DFT results

compound; space group; case; functional; remark; isotropic HFCC for lanthanum-139 [MHz]; anisotropic ¹³⁹La hyperfine coupling constant b (A∥ = a + 2b) [MHz]
hexagonal La2O3; P-3m1; interstitial O, charge +1, spin 1/2, about Ci symmetry, nucleus: La with 7 O at 2.36 to 2.73 Å, 4.73 Å from the atom with the most spin, mean of 2 alike; DD-PBE0 on HSE06 geometries; "this charge is never the stable one; the isotropic part lacks core polarization"; 1.23; 0.87